First-principles data

barium zincate [P3$_1$21]; r2SCAN meta-GGA; ΔH$_f$: -2.26 eV per atom